[ωB97M-V/SMD//B3LYP-D4] aqueous cleavage of the Ga-O bond of Ga(OH)2(H2O)-OSn(OH)3 (a cluster model of an oxide of In, Ga, Zn or Sn, such as IGZO or ITO) by acid hydrolysis with H3O⁺, 3 extra explicit H2O, [etchant] = 1 M, hydrolysis pathway (remark: this method missed its lab check; includes the metal's uptake of water; the metal may hold too few waters; forms with a further bridge, which can be much lower, were left out): electronic energy of the transition state relative to the separated reactants (Ga-O breaks and H transfer) = -117.0 kJ/mol, electronic energy of the product complex relative to the separated reactants = -130.7 kJ/mol
[r²SCAN] near-interfacial O_i defect in the SiO2-on-4H-SiC(1-100) structure, 0.1 Å inside a-SiO2 from interface 2, Si coordination number 3 (q = +2) and 2 (q = -2) (remark: one site in one model; includes a wider rearrangement of the stack; its rebonding leaves an atom further out short of a bond; the defect moves or rebonds away from this site; the same calculation in HSE06 missed its lab check): effective correlation energy U (charge 0) = 1.77 eV
[r²SCAN molecular dynamics] initially bare MgO(100), then modified (O replaced by 2 F: 5.7 per nm²), recoil ejection of F from the surface, kick along the outward normal to the F atom, which has 3 F-Mg bonds to the surface and is outermost, 1.41 nm² cell at 0 K, one trajectory after a recoil of 10.26 eV (remark: the fragment may still share charge with the slab where its flight was stopped): magnetic moment within the F's atomic spheres (at 5.31 fs) = 0.00 μB, magnetic moment within the F's atomic spheres (at 10.78 fs) = 0.00 μB, magnetic moment within the F's atomic spheres (at 15.6 fs) = 0.00 μB, magnetic moment within the F's atomic spheres (at 21.82 fs) = 0.00 μB, magnetic moment within the F's atomic spheres (at 28.63 fs) = 0.00 μB, magnetic moment within the F's atomic spheres (at 34.81 fs) = 0.00 μB
[r²SCAN+rVV10//rev-vdW-DF2] decomposition of surface-bound H2O to surface-bound OH and H on Mo(321) with 3.0 coadsorbed (CH3)3CN per nm², in-plane cell area 1.67 nm² (remark: the same calculation in rev-vdW-DF2 missed its lab check on clean surfaces' barriers; the layer has a lower arrangement that the search missed; counts from the reactant's rearranged layer; the top may be too high, as its layer is in a higher form than the reactant's; the search may have missed a lower arrangement of the layer): reverse activation barrier from the separately adsorbed products = 2.28 eV
[PBEsol ΔSCF on r²SCAN+rVV10 geometries] SiO2(101) (α-cristobalite, single SiOH: 4.9 nm⁻²), Cl atom (in Cl3H2NW; bonded to W; one of 3 alike) of the adsorbed product of the step O-WCl4* + NH3 → O-WCl3(NH2)* + HCl (earlier: WCl5 binds at O-H and loses Cl as HCl), adsorbed at an areal density of 0.61/nm² (remark: its lab check passed, but had no case like this; the product may have lower forms): core-level Cl 2p3/2 binding energy (from the vacuum level of the adsorbate-free surface, calibrated to one measured line) = 204.37 eV
[PBEsol on HSE06 geometries] baddeleyite-type HfO2, N–Ti defect pair (N_i–Ti_Hf), charge +2, spin 1/2, about C1 symmetry, nucleus: O with 1 N at 1.35 Å, 1 Ti at 2.18 Å and 2 Hf at 2.30 to 2.43 Å, 1.35 Å from the atom with the most spin: isotropic ¹⁷O hyperfine coupling a = -7.01 MHz, axial ¹⁷O hyperfine coupling b (A∥ = a + 2b) = -25.3 MHz, quadrupole coupling eQVzz/h of ¹⁷O = -10.3 MHz, net spin on the atom (in its Voronoi cell) = 0.144 electrons
[rev-vdW-DF2] CHCHCHCHCCH adsorbed on W(110): shortest bond from adsorbate C to surface W = 2.14 Å, shortest bond from adsorbate H to surface W = 2.10 Å, longest C-C bond length within the adsorbate = 1.47 Å, C-H bond length within the adsorbate = 1.15 Å
[B3LYP-D4/C-PCM] second intermediate in the cleavage of the Ga–N bond of the GaN cluster model Ga(OH)F(H2O)-NHGa(OH)2(H2O) by HF2⁻ in aqueous solution, 3 further explicit waters, etchant at 1 mol/L, a path on which the metal first binds the new group; at this point: with the bond whole and a new group other than water on the metal: Ga-N distance (bond to the leaving group) = 2.031 Å